unsupported 6-cation-layer HfO$_{2}$ (001) slab cleaved from the monoclinic P21/c phase, with 1 HCl taken up on each face per 26 Å² cell | LDA on r2SCAN+rVV10 geometries (remark: not checked against measurements; sensitive to the arrangement of H) | absolute value of the vacuum-level discontinuity across the film: 0.00 eV
amorphous mixed oxide of indium, gallium and zinc in the atomic proportions 2:1:1, In atom (bonded to 5 O; 3.80 Å from the defect) at interstitial H (charge +1; as a hydroxyl; nearest metals In at 2.6 Å, In at 2.8 Å, Ga at 2.8 Å, In at 2.9 Å and Ga at 3.1 Å) | LAK on r2SCAN geometries (remark: such values missed their lab check, which had only other elements; a learned potential made the glass) | ¹¹⁵In quadrupolar coupling constant C_Q: 280 MHz
aqueous equilibrium [CeF5]²⁻ + F⁻ ⇌ [CeF6]³⁻ | LC-ωPBE-D3(BJ)/SMD//B3LYP-D4 with no outer waters (remark: the same calculation in ωB97M-V/SMD missed its lab check; the method's mean absolute error on like measurements is 8.8 log units) | log10 K$_{assoc}$ at T = 25 °C: 4.4
Ta(CH$_{3}$C(CH$_{2}$)(CH$_{3}$)N)* → Ta* + CH$_{3}$C(CH$_{2}$)(CH$_{3}$)N* on the Si-terminated TaSi$_{2}$(10-12) surface | r2SCAN+rVV10//rev-vdW-DF2 (remark: the same calculation in rev-vdW-DF2 missed its lab check; the saddle has no imaginary mode on a rigid slab; the surface itself rearranges) | transition-state energy relative to the adsorbed reactant: 1.75 eV
Mo$_{3}$Al$_{8}$ [No. 12] | RPBE + Boltzmann transport (remark: the same calculation in r2SCAN missed its lab check; it has a gap in HSE06, so may be no metal) | phonon-limited resistivity at 673 K, xx component, along a: 320 micro-ohm cm | ρ$_{yy}$ at 673 K (phonon-limited, along b): 728 micro-ohm cm | phonon-limited resistivity at 673 K, zz component: 357 micro-ohm cm | electron–phonon-limited resistivity ρ$_{xz}$(673 K): -98.7 micro-ohm cm | ρ$_{ph}$,avg at 673 K (average over directions): 382 micro-ohm cm
4H-carborundum, B-vacancy pair ($\mathrm{B_{C}}$–$\mathrm{V_{C}}$), 4H polytype, charge 0, spin 1/2, on the quasi-cubic site of C and the quasi-cubic site of C, about C1 symmetry, nucleus: Si with 3 C at 1.85 to 1.91 Å, with the most spin | DD-PBE0 on HSE06 geometries (remark: the isotropic part lacks core polarization) | Fermi-contact hyperfine coupling a for silicon-29: -174 MHz | silicon-29 dipolar hyperfine coupling constant (A∥ − A$_{iso}$)/2: -23.6 MHz
single bismuth atom adsorbed on a suspended GaSe monolayer | HSE (remark: not checked against measurements) | binding energy of the free neutral atom to the sheet (positive if bound): 0.04 eV
amorphous mixed oxide of indium, gallium and zinc in the atomic proportions 1:3:6, Zn atom (neighbours O at 1.95, 2.00, 2.05 and 2.29 Å; nearest metal Ga at 2.75 Å; 1.85 Å from the defect) at an O vacancy (charge +1; the missing O was bonded to 1 Ga and 3 Zn; nearest metals Ga at 1.8 Å, Zn at 1.9 Å, Zn at 2.1 Å, Zn at 2.6 Å and Ga at 3.1 Å) | r²SCAN (remark: not checked against measurements; a learned potential made the glass; the isotropic part lacks core polarization; this form is never the stable one in HSE06) | Fermi contact term a$_{iso}$ for ⁶⁷Zn: 228 MHz | ⁶⁷Zn hyperfine principal value (smallest in magnitude): 219 MHz | principal ⁶⁷Zn HFCC (middle in magnitude): 222 MHz | ⁶⁷Zn hyperfine coupling A$_{zz}$ (largest-magnitude principal value): 244 MHz
A-lanthanum(III) oxide, C substituting for O, on the 1a site with 6 La + 6 O neighbours at a mean 2.94 Å | DD-RSH-CAM | minimum C–La interatomic distance in charge state 0: 2.79 angstrom | C displacement from the ideal lattice site, charge state 0: 0.00 angstrom | minimum C–La interatomic distance in charge state -1: 2.73 angstrom | C displacement from the ideal lattice site, charge state -1: 0.00 angstrom | minimum C–La interatomic distance in charge state -2: 2.67 angstrom | C displacement from the ideal lattice site, charge state -2: 0.00 angstrom
4-layer stack of MoSi2N4 in AbBcBbA BcCaCcB CaAbAaC AbBcBbA stacking, sites lettered from the bottom, anions in capitals | HSE06 on r2SCAN+rVV10 geometries (remark: not checked against measurements) | layer 1 contribution to the CBM (layers counted from the bottom): 0.00 % | layer 2 contribution to the CBM (layers counted from the bottom): 0.00 % | layer 3 contribution to the CBM (layers counted from the bottom): 0.00 % | layer 4 contribution to the CBM (layers counted from the bottom): 100 %
SiHN(CH$_{3}$)$_{2}$(a) → SiN(CH$_{3}$)$_{2}$(a) + H(a) step on the C49-TiSi$_{2}$(021) slab terminated by Si (bulk cell with a < c < b) | harmonic transition-state theory on RPBE//rev-vdW-DF2 | lg(k$_{fwd}$/s⁻¹) at 200 °C: 12.8 | lg(k$_{fwd}$/s⁻¹) at 300 °C: 13.1 | lg(k$_{fwd}$/s⁻¹) at 400 °C: 13.1 | common logarithm of the rate constant of the back reaction in s⁻¹ per site, at 300 °C and unit coverages: 6.7
AlH* → Al* + H* on Al-terminated Al$_{3}$Ta(110) | RPBE//rev-vdW-DF2 (remark: this method puts whole depositions too far uphill) | ΔE of reaction with adsorbates at infinite separation: -0.13 eV
zinc blende indium monophosphide, W interstitial defect, with the pure elements as reservoirs | r2SCAN+rVV10 with HSE06 band edges (remark: a lower state may be missing; not checked against measurements) | defect formation energy at mid-gap: 4.91 eV | favored charge state for the Fermi level at the gap center: 2 e
amorphous Si$_{2}$N$_{2}$O with surface coverages of 1.7 nm⁻² for NH$_{2}$, 3.4 nm⁻² for OH and 3.4 nm⁻² for NH, HfCl4 adsorbed, 1.18 nm² cell | HSE06-D3(BJ)//r2SCAN+rVV10 (remark: not checked against measurements; includes a surface proton's move; one patch of a glass that a learned potential made; the slab has a lower form) | molecular adsorption energy, E(surface + molecule) − E(surface) − E(molecule): -2.07 eV
amorphous In-Ga-Zn oxide (In:Ga:Zn = 1:3:2), O atom (neighbours Ga at 1.84 Å (which has 3 O), Ga at 1.89 Å (4 O), Zn at 2.01 Å (4 O); 1.87 Å from the defect) at an O vacancy holding one H (charge -1; as H on metal; the missing O was bonded to 3 Ga; nearest metals Ga at 1.4 Å, In at 2.1 Å, Zn at 2.4 Å, Ga at 3.3 Å and Ga at 3.4 Å) | r2SCAN ΔSCF (remark: not checked against measurements; a learned potential made the glass; metals trap two of the electrons, and in HSE06 such forms are almost never as stable as charge +1; without the cell's charged background, about 0.2 eV higher per unit of positive charge) | O 1s core-level binding energy shift relative to the O average in the defect-free film: -0.48 eV
gas-phase reaction TeH(CF3) → Te + CHF3 | r2SCAN-D4//PBE0-D3(BJ) (remark: not checked against measurements; spin-orbit coupling is treated only roughly) | ΔH_298K for the reaction: 53.8 kJ mol⁻¹
Ir(111) with adsorbed BF$_{3}$ | rev-vdW-DF2 (remark: this method missed its lab check on binding energies) | harmonic Gibbs free energy of adsorption at 10 Pa and 200 °C: 0.83 eV | harmonic Gibbs free energy of adsorption at 10 Pa and 300 °C: 1.03 eV | harmonic Gibbs free energy of adsorption at 10 Pa and 400 °C: 1.23 eV
GeBrI + Br channel of gas-phase GeBr$_{2}$I dissociation | r2SCAN-D4//ωB97X-D3(BJ) (remark: not checked against measurements) | BDE at 0 K: 1.79 eV
initially clean diamond(100)-(2×1) with symmetric dimers after adsorption of 7.9 H atoms per nm², removal of one surface atom as CH4(g), 1.01 nm² cell | rev-vdW-DF2//r2SCAN+rVV10 (remark: not checked against measurements; an upper bound; r2SCAN+rVV10's magnetism here may be an artefact) | lowest-energy removal cost among the sites examined, any ligands taken off the surface: 9.72 eV
the transition state of the gas-phase ligand exchange TiBr4 + Si2H6 → TiHBr3 + SiH3SiH2Br, singlet path | ωB97X-D3(BJ) | distance between the Ti and Br atoms of the bond being broken: 2.50 angstrom | breaking-bond Ti-Br MBO: 0.74 | distance between the Si and H atoms of the bond being broken: 1.68 angstrom | breaking-bond Si-H MBO: 0.38 | incipient Ti–H bond distance: 1.75 angstrom | Mayer bond order (MBO) of the Ti–H bond being formed: 0.51
nitrogen at the [1-10] tilt Σ3 (112) symmetric coincidence-site-lattice grain boundary in BCC W, one solute atom per 0.74 nm² | r²SCAN (remark: not checked against measurements) | FS segregation energy with the solute in its most stable site on either fracture surface, interstitial site in bulk W as zero (negative = bound): -3.05 eV
NiAl (nickel monoaluminide) [No. 221], freestanding [110]-oriented nanowire, 0.47 nm in diameter,, 6 atoms per repeat, as Al3Ni3 | r²SCAN (remark: magnetic here, unlike the bulk, perhaps spuriously; functionals differ widely on its moments; its moments gain little, and may vanish with more k-points) | largest atomic moment, m$_{max}$: 0.19 Bohr magnetons | lowest signed atom-resolved magnetic moment (positive along the largest moment): 0.00 Bohr magnetons | sum of local magnetic moments per 6-atom cell: 0.39 Bohr magnetons
*CH$_{3}$CH(CH$_{3}$)NCCH → *CH$_{3}$C(CH$_{3}$)NCCH + *H on the Co/Si-terminated CoSi(100) facet | harmonic transition-state theory on optB88-vdW//rev-vdW-DF2 (remark: the same calculation in rev-vdW-DF2 missed its lab check on barriers) | lg(k$_{fwd}$/s⁻¹) at 200 °C: 2.7 | lg(k$_{fwd}$/s⁻¹) at 300 °C: 4.4 | lg(k$_{fwd}$/s⁻¹) at 400 °C: 5.7 | common logarithm of the rate constant of the back reaction in s⁻¹ per site, at 300 °C and unit coverages: 8.9
α-ZrSi [Pnma], r2SCAN structure, axes b < c < a | PBEsol + Boltzmann transport with a constant mean free path (remark: not checked against measurements) | transverse Lorentz-force magnetoresistance Δρ/ρ (mean over three axes, B × MFP = 100 T nm): 3.8 % | transverse Lorentz-force magnetoresistance Δρ/ρ (mean over three axes, B × MFP = 1000 T nm): 120 % | orbital LMR at B × MFP = 100 T nm (mean of three axes): 1.7 % | orbital LMR at B × MFP = 1000 T nm (mean of three axes): 34 %
one Au atom on a free-standing graphene membrane with a H-terminated nanopore made by removing one six-membered ring, with 6 rim atoms bearing one H each | HSE06+rVV10 on r2SCAN+rVV10 geometries (remark: not checked against measurements) | out-of-plane migration barrier through the layer from the landing site: 1.69 eV
HfZrO$_{4}$ (hafnium zirconate) [No. 7], W-H pair ($\mathrm{W_{Hf}}$–$\mathrm{H_{i}}$), an ordered alloy, in its lowest form at each charge | HSE (remark: not checked against measurements) | transition level ε(+1/0) measured from the VBM: 3.81 eV | pressure dependence of the (+1/0) level above E$_{V}$, d(E$_{T}$ − E$_{V}$)/dP: -8 meV/GPa | pressure derivative of the (+1/0) level depth below the conduction-band minimum: 19 meV/GPa
CaRhIn [Pnma], r2SCAN structure, axes b < a < c | LAK | ballistic conductance per unit area across the (111) plane: 0.540 ×10¹⁵ S/m²
aqueous-phase Si–H hydrolysis of SiHF$_{2}$-H by H2O, 3 further explicit waters, in pure water, associative path | PBE0-D3(BJ)/SMD//B3LYP-D4 (remark: this method missed its lab check) | activation free energy at 25 °C (largest rise from the reactants or any earlier minimum): 56.3 kJ mol⁻¹ | log10 of the Eyring rate constant per bond (s⁻¹) in pure water at 25 °C: 2.9
gas-phase dissociative ionization e⁻ + SnH2(iPr) → SnH2⁺ (as loosely held pieces) + iPr + 2 e⁻ | B2GP-PLYP-D3(BJ)//ωB97X-D3(BJ) (remark: not checked against measurements) | thermochemical reaction threshold ΔE(0 K): 9.02 eV
MoO adsorbed on Mo(110) already carrying 10.7 O adatoms per square nanometre, 1.12 nm² cell | rev-vdW-DF2 (remark: the layer rearranges into a higher form than its reference, and a lower one may exist; an adsorbed state may be short-lived; the layer has a lower arrangement that the search missed) | shortest Mo(adsorbate)–Mo(surface) bond length: 2.44 angstrom | nearest surface Mo distance from adsorbate O: 2.07 angstrom | Mo–O bond length in the adsorbate: 2.01 angstrom
CoSi$_{2}$ (cobalt disilicide), B-steps, running along a close-packed direction with triangular microfacets, on the (111) surface, fluorite structure, unreconstructed, terrace ending in a whole Si-Co-Si layer, one layer high, from the vicinal (221) surface with terraces 10.8 Å wide, second lowest-energy edge termination in PBEsol at midway chemical potentials, whose least coordinated atom is Si with 4 neighbours, with 1 more Si atom per period than the crystal and its terraces would have, for the Co atom with 7 neighbours within 2.76 Å | GGA-PBEsol | outward relaxation perpendicular to the vicinal surface relative to the bulk-terminated position: 0.00 angstrom | mean signed deviation of bond lengths from their bulk values: -0.3 % | centre of gravity of the occupied d states referenced to the Fermi energy: -2.18 eV
gaseous AsHMe, name: hydrido(methyl)arsenic | binary-encounter-Bethe (BEB) theory on Hartree-Fock orbitals with an ωB97M-V threshold (remark: not checked against measurements) | Maxwellian electron-impact ionization rate coefficient at T$_{e}$ = 2 eV: 3.9e-16 m³/s | Maxwellian electron-impact ionization rate coefficient at T$_{e}$ = 3 eV: 2.6e-15 m³/s | Maxwellian electron-impact ionization rate coefficient at T$_{e}$ = 5 eV: 1.4e-14 m³/s | Maxwellian electron-impact ionization rate coefficient at T$_{e}$ = 10 eV: 6.3e-14 m³/s